First-principles data

According to DFT-LDA, tetragonal thallium bismuth antimonide Tl4Bi3Sb in I4/mmm, tetragonal has a density of electronic states g(E) within roughly 0.2 eV on either side of the Fermi level of 0.469 states/eV per atom.
According to AM05, tetragonal CdY2Cu2 intermetallic in P4/mbm, tetragonal has a density of electronic states g(E) within roughly 0.2 eV on either side of the Fermi level of 0.903 states/eV per atom.
According to DFT-LDA, cubic FeIr2Ga intermetallic in Fm-3m, cubic (at a pressure of 6 GPa) has a density of electronic states g(E) within roughly 0.2 eV on either side of the Fermi level of 0.728 states/eV per atom, a Fermi velocity averaged over the Fermi surface of 2.623 10⁵ m/s, a spin polarization near E_F of -62.02 % and a largest atomic spin magnetic moment of 2.946 μ_B.
At the r2SCAN+SOC level, tetragonal YAg2Al2 intermetallic in I4/mmm, tetragonal shows a density of electronic states g(E) within roughly 0.2 eV on either side of the Fermi level of 0.467 states/eV per atom.